## silicon (100) surface (2×1) whose dimers each carry one hydrogen atom and one OH group, with all the groups on the same side of the row, Si atom (in a molecule with no bond to the surface; bonded to O and 3 C) of intact adsorbed SiMe3(OEt), coverage 0.85 per nm²
r2SCAN+rVV10 results
remark: the surface is metastable, as it has a lower form
r(Si-O): 1.69 angstrom
shortest Si–C bond length: 1.85 angstrom
longest Si–C bond length: 1.86 angstrom
perpendicular height above the outermost heavy atom of the adsorbate-free substrate: 2.8 angstrom